{"formula": "Si(100)-(2×1) surface made up of H–Si–Si–NH2 dimers with all NH2 groups on one side of the row", "case": "band of the Si-N stretch of NH2 bonded to Si (4 modes per cell) at the reacting site before the step N-H* + HfCl4 → N-HfCl3* + HCl, 1.2 nm² per periodic cell", "xc": "r2SCAN+rVV10", "harmonic band position averaged over modes with intensities as weights [cm⁻¹]": 817, "harmonic band position after H → D exchange [cm⁻¹]": 776}
{"formula": "a-InGaZnO (In:Ga:Zn = 3:1:1)", "case": "Zn atom (with a share of the trapped electrons; neighbours O at 1.89, 1.98 and 2.27 Å; nearest metal Ga at 2.33 Å; 1.76 Å from the defect) at an O vacancy with one H 3.9 Å away (charge -1; as H on metal; the missing O was bonded to 2 In and 1 Zn; the metals nearest to the vacant site are Ga at 1.1 Å, Zn at 1.8 Å, Zn at 2.0 Å, In at 3.3 Å and Zn at 3.4 Å)", "xc": "HSE06 on r2SCAN geometries", "remark": "such values missed their lab check; a learned potential made the glass; it may ionize in a larger cell; metals trap two of the electrons, and in HSE06 such forms are almost never as stable as charge +1", "C_Q(⁶⁷Zn) [MHz]": 36.7, "EFG asymmetry parameter η": 0.81}
{"formula": "hexagonal GaN", "case": "F-Fe pair (F_N–Fe_Ga), charge +1, spin 2, about Cs symmetry, nucleus: Ga with 4 N at 1.91 to 1.95 Å, 3.31 Å from the atom with the most spin", "xc": "hybrid DFT (HSE06)", "remark": "the isotropic part lacks core polarization", "isotropic hf interaction constant a of ⁶⁹Ga [MHz]": 12.5, "b(⁶⁹Ga) (axial hf term, A∥ = a + 2b) [MHz]": 1.00}
{"formula": "hydroxylated α-Al2O3(0001) (15.3 bridging OH/nm²)", "case": "C atom (in a molecule with no bond to the surface; bonded to 3 H and C) of intact adsorbed BuNH2, adsorption density 0.73 nm⁻²", "xc": "r2SCAN on r2SCAN+rVV10 geometries", "ground-state q_Bader(C) [e]": 0.00, "atoms-in-molecules (AIM) charge on C with the core vacancy present and its charge counted [e]": -1.10, "Bader electron gain ΔN of the adsorbate in response to core ionization (overestimates the transferred charge)": 0.05}